Computed values

compound  symmetry  theory  remark  result
Cmcm YSi(001) on Pnma NiSi(011)  -  r2SCAN+rVV10  -  ideal work of separation (W_sep) 2.59 J/m2; minimum interfacial distance 2.27 Å; ΔΦ (YSi relative to NiSi) -1.57 eV
AlOF  Pnma  GW (G0W0 from r2SCAN)  -  calculated bandgap 9.4 eV
BaWO4 (001)/BiCuS2 (001) stack  -  r2SCAN+rVV10  -  ideal work of separation (W_sep) 0.320 J/m2; minimum interfacial distance 2.12 Å; dipole-induced potential shift at the interface -0.456 eV
CaMg2As2 (10-11)/BeO (10-10) stack  -  r2SCAN+rVV10  -  ideal work of separation (W_sep) 0.661 J/m2; minimum interfacial distance 2.16 Å; dipole-induced potential shift at the interface 0.373 eV
tetragonal Zn4Cu2Sc  I4/mmm  r²SCAN  -  crystal density 7.24 g/cm^3; energy relative to competing phases 17 meV per atom; cohesive energy (E_coh) 2.77 eV per atom; DOS at E_F 0.32 per eV per atom
Au/AlAs (110) contact  -  r²SCAN  -  specific interfacial energy 0.573 J/m2
P42/mnm ZnF2(110) on P63mc CdS(10-10)  -  r2SCAN+rVV10  -  ideal work of separation (W_sep) 0.871 J/m2; minimum interfacial distance 2.25 Å; dipole-induced potential shift at the interface 0.982 eV
Al2O3/Zr3Si interface  -  r2SCAN with HSE06 band edges  a learned potential made the glass; doubtful  p-SBH 4.76 eV